Calculated properties

- AgAlSiTe2Se2 in C2, No. 5: r2SCAN+D3(BJ) (remark: doubtful: it includes the strain energy of another functional's geometry) ΔEf -0.43 eV atom⁻¹
- TiRhZn in P-3m1, No. 164, Nb incorporated on the Ti sublattice (Nb_Ti), 1 out of 12: r2SCAN+D3(BJ)-ATM average DOS within approximately ±0.4 eV of the Fermi level 0.541 states/eV per atom